Within HSE06, LaCrSe3 (space group Pnma) is found to have a calculated minimum direct band gap of 0.60 eV. CaInCr2O8 (space group I-4m2) was studied in r²SCAN+U, where its calculated minimum direct band gap equals 0.69 eV. C12H15CuN3O5 (space group P-1) was studied in r²SCAN+rVV10, where its calculated minimum direct band gap equals 1.45 eV. Within HSE06, K2Hg3IrO6 (space group C2/m) is found to have a calculated minimum direct band gap of 0.63 eV. Within HSE06, Li3ScBr6 (space group C2) is found to have a calculated minimum direct band gap of 4.55 eV, a calculated E_g (with SOC) of 4.34 eV and a calculated SOC-corrected minimum direct gap of 4.50 eV. Within HSE06, InHfSbO6 (space group P-31c) is found to have a calculated minimum direct band gap of 3.97 eV, a calculated E_g (with SOC) of 3.98 eV and a calculated SOC-corrected minimum direct gap of 3.98 eV. Tl2VCl4 (space group I4/mmm) was studied in HSE06, where its calculated minimum direct band gap equals 3.39 eV and its calculated E_g (with SOC) equals 3.14 eV. Na2MnGeS4 (space group I-4) was studied in HSE06, where its calculated minimum direct band gap equals 3.26 eV. LiCa2NpSe4 (space group P2/m) was studied in HSE06, where its calculated minimum direct band gap equals 1.19 eV. Within HSE06, PtGeS4 (space group C2/m) is found to have a calculated minimum direct band gap of 2.24 eV, a calculated E_g (with SOC) of 1.99 eV and a calculated SOC-corrected minimum direct gap of 2.27 eV. KNaCuF6 (space group P312) was studied in HSE06, where its calculated minimum direct band gap equals 2.10 eV. Cs5PmO4 (space group Pmmn) was studied in HSE06 (remark: 4f levels left out), where its calculated minimum direct band gap equals 2.89 eV. CoGaSe3 (space group Pnma) was studied in r2SCAN, where its calculated minimum direct band gap equals 1.08 eV. Within HSE06, CaHoCuSe2S (space group Cmcm) (remark: 4f levels left out) is found to have a calculated minimum direct band gap of 2.27 eV. Within HSE06, Cs2VCl4 (space group I4/mmm) is found to have a calculated minimum direct band gap of 4.07 eV. NaUP3O11 (space group P2_1/c) was studied in r2SCAN, where its calculated minimum direct band gap equals 2.94 eV and its calculated E_g (with SOC) equals 2.51 eV.